DFT results

neodymium oxychloride (Cmme, #67), +2% uniaxial strain along [100] / GGA-PBE / lattice constant a: 5.774 Å / lattice constant b: 5.691 Å / lattice constant c: 6.846 Å / density: 5.777 g/cm³ / mean distance to the nearest neighbour: 2.611 Å / shortest distance from O to its first shell of neighbours: 2.346 Å